Computed values

Ba2NiSn2O7 (P1, no. 1) by PBE+U -> magnetic moment per atom 0.17 μ_B/atom
SrV7O12 (R-3, no. 148) by r2SCAN -> magnetic moment per atom 0.65 μ_B/atom
YFeCu (Imma) by PBEsol -> magnetic moment per atom 0.44 μ_B/atom
Ba2CaOsO6 (Fm-3m, no. 225), +1% equibiaxial strain in (111) by PBE (remark: not the ground state) -> magnetic moment per atom 0.19 μ_B/atom
EuCo2Si2 (I4/mmm), -2% biaxial strain in the (001) plane by PBE -> magnetic moment per atom 1.36 μ_B/atom
MnFePtPd9 (P3m1, no. 156) by PBEsol -> magnetic moment per atom 0.85 μ_B/atom
AgCrHfS4 (P2/m, no. 10) by PBE -> magnetic moment per atom 0.43 μ_B/atom
KRuO4 (I41/a), +3% biaxial strain in the (110) plane by PBEsol -> magnetic moment per atom 0.17 μ_B/atom
NaCrTeS4 (P2/m, no. 10) by PBE -> magnetic moment per atom 0.43 μ_B/atom
Cu2CrNiO4 (P2/c, no. 13) by PBE+U -> magnetic moment per atom 0.50 μ_B/atom
BaCr4Bi12 (Immm) by PBE -> magnetic moment per atom 0.00 μ_B/atom
γ-nickel, uniaxial [001] strain of -0.8% by PBEsol -> magnetic moment per atom 0.62 μ_B/atom; vs lab value: unstrained Ni (Fm-3m): saturation moment per atom = 0.605 μB (0 K, absolute saturation)
CoFe (Pm-3m, no. 221), +2% strain along [111], no Poisson relaxation by WC -> magnetic moment per atom 2.23 μ_B/atom; vs lab value: unstrained CoFe (Pm-3m): saturation moment per atom = 2.4 μB (nearly complete atomic order)
Ca2MoFeSi2 (P-4m2, no. 115), at 6 gigapascals by optB88-vdW -> magnetic moment per atom 0.37 μ_B/atom
Mn2AuAl (Pmmm, no. 47), +0.75% equibiaxial strain in (001) by r2SCAN -> magnetic moment per atom 1.77 μ_B/atom
AgCu3Co2Sn2 (R3m, no. 160) by PBEsol -> magnetic moment per atom 0.06 μ_B/atom